Simulation summary

Ni₂.₂₅Fe₀.₇₅Ge (space group Pm-3m, cubic), random solid solution
functional: r²SCAN
mean magnitude of ms(Ni) inside atomic spheres: 0.13 μB
mean magnitude of ms(Fe) inside atomic spheres: 2.71 μB
mean magnitude of ms(Ge) inside atomic spheres: 0.05 μB

Gd0.875Sc0.125AlO3 (space group Pnma), random alloy
functional: r²SCAN
mean magnitude of ms(Gd) inside atomic spheres: 6.86 μB

Co₂Fe₀.₅Ta₀.₅Ga (space group Fm-3m, cubic), random solid solution
functional: r²SCAN
mean magnitude of ms(Co) inside atomic spheres: 1.18 μB
mean magnitude of ms(Fe) inside atomic spheres: 3.07 μB
mean magnitude of ms(Ta) inside atomic spheres: 0.14 μB

Ta₁₋ₓCrₓ (x = 0.25) (space group Im-3m, cubic), random solid solution
functional: r²SCAN
mean magnitude of ms(Cr) inside atomic spheres: 1.89 μB
mean magnitude of ms(Ta) inside atomic spheres: 0.08 μB

VₓCr₁₋ₓO₂ (x = 0.75) (space group Pmma, orthorhombic), random solid solution
functional: r²SCAN+U
mean magnitude of ms(Cr) inside atomic spheres: 2.33 μB
mean magnitude of ms(V) inside atomic spheres: 0.62 μB

Cu₂Zn₀.₂₅Fe₀.₇₅GeS₄ (space group I-42m, tetragonal), random solid solution
functional: r²SCAN
mean magnitude of ms(Fe) inside atomic spheres: 3.21 μB

VₓTi₁₋ₓO₂ (x = 0.25) (space group Pmma, orthorhombic), random solid solution
functional: r²SCAN+U
mean magnitude of ms(V) inside atomic spheres: 0.79 μB

Mo0.75Rh0.25O2 (space group P42/mnm), random alloy
functional: r²SCAN+U
mean magnitude of ms(Mo) inside atomic spheres: 1.06 μB
mean magnitude of ms(Rh) inside atomic spheres: 0.07 μB
mean magnitude of ms(O) inside atomic spheres: 0.06 μB

CrFeB (space group I4/mcm, tetragonal), random solid solution
functional: r²SCAN
mean magnitude of ms(Fe) inside atomic spheres: 2.24 μB
mean magnitude of ms(Cr) inside atomic spheres: 0.42 μB
mean magnitude of ms(B) inside atomic spheres: 0.06 μB

NiₓMg₁₋ₓMoO₄ (x = 0.875) (space group P2/c, monoclinic), random solid solution
functional: r²SCAN+U
mean magnitude of ms(Ni) inside atomic spheres: 1.69 μB

GdₓY₁₋ₓNbO₄ (x = 0.875) (space group C2/c, monoclinic), random solid solution
functional: r²SCAN
mean magnitude of ms(Gd) inside atomic spheres: 6.88 μB

Y1.75Ca0.25Ru2O7 (space group Fd-3m), random alloy
functional: r²SCAN
mean magnitude of ms(Ru) inside atomic spheres: 1.20 μB